DFT results

HSE gives the complex formed by antisite C on the Si sublattice and O at the C position (C_{Si}–O_{C}) in zinc-blende SiC (in its lowest form at each charge) (remark: not checked against measurements) a change in charged-state formation energy at EF = VBM, q = +2, hydrostatic ΔV/V = -1.5% of -194 meV, a change in charged-state formation energy at EF = VBM, q = +2, hydrostatic ΔV/V = +1.5% of 185 meV, a strain-induced change in formation energy of the defect in charge state +2 with the Fermi level at the valence band maximum, most favourable orientation, (001) biaxial strain of -2% of -200 meV, a strain-induced change in formation energy of the defect in charge state +2 with the Fermi level at the valence band maximum, most favourable orientation, (001) biaxial strain of +2% of 601 meV, a formation enthalpy change of the defect in charge state +2 with uniaxial loading along [110] to -1% strain, preferred orientation, Fermi energy at the valence-band edge of -34 meV and a formation enthalpy change of the defect in charge state +2 with uniaxial loading along [110] to +1% strain, preferred orientation, Fermi energy at the valence-band edge of 82 meV.
HSE predicts that the complex formed by F at the O position and N at the O position (F_{O}–N_{O}) in baddeleyite-type HfO2 (in its lowest form at each charge) (remark: the pair may not be bound; the supercell may bias an open shell's anisotropy; not checked against measurements) has a change in charged-state formation energy at EF = VBM, q = +3, hydrostatic ΔV/V = -1.5% of 73 meV, a change in charged-state formation energy at EF = VBM, q = +3, hydrostatic ΔV/V = +1.5% of -108 meV, an E_form(ε_biax = -2%) − E_form(ε_biax = 0), (001) plane, q = +3, EF = EV of -93 meV, an E_form(ε_biax = +2%) − E_form(ε_biax = 0), (001) plane, q = +3, EF = EV of -134 meV, a formation energy change ΔE_form at the VBM for defect charge +3 (uniaxial stress ∥ [100], -1% strain) of -49 meV and a formation energy change ΔE_form at the VBM for defect charge +3 (uniaxial stress ∥ [100], +1% strain) of 40 meV.